Calculated properties

Calculations on Sr3LaSe4 in Cmmm with MS-B86bl yield an average DOS within approximately ±0.2 eV of the Fermi level of 0.295 states/eV per atom.

Calculations on LaYO3 in Imma with MACE-MPA-0 (machine-learned potential) yield an incompressibility of 120 GPa.

With MACE-MPA-0+D3(BJ) (machine-learned potential), we obtain for C52H62Si2 in P-1 (remark: without LO-TO splitting) a top zone-centre optical mode of 3082 cm^-1.

With HSE, we obtain for stannite CdCu$_2$S$_4$Sn (ε_[100] = +0.5%, uniaxial) a lattice parameter c of 10.89 Å, a ρ of 4.687 g/cm³, a mean distance to the closest neighbouring atom of 2.378 Å, a min. Cu–1NN distance of 2.343 Å, a maximum first-shell bond length around copper of 2.343 Å and an average transverse strain of -0.206 %. As measured, unstrained CdCu2S4Sn (I-42m) has a = 5.586, c = 10.83 Å (298 K). As measured, unstrained CdCu2S4Sn (stannite, I-42m) has a density of 4.778 g/cm³ (300 K, X-ray).

Calculations on CsCu$_2$P in I4$_1$/amd (at 0.5 GPa) with GGA-PBEsol (remark: doubtful) yield a hole conductivity effective mass (directional harmonic mean) of 0.770 m0.

With MACE-MPA-0 (machine-learned potential), we obtain for MgNi$_6$ScTi$_4$ in I4/mmm (ε_[110] = -1.6%, uniaxial) an energy difference ΔE with respect to the unstrained lattice of 0.835 meV/atom and a uniaxial stress (tension positive) of -1.156 GPa.

Calculations on ZnSnAsP in I212121 (+1.2% uniaxial strain along [100]) with M06-SX yield a calculated minimum direct band gap of 1.262 eV.

Calculations on GeMnSr in P4/nmm with HSE yield a magnetization M of 1.3 Bohr magnetons per atom.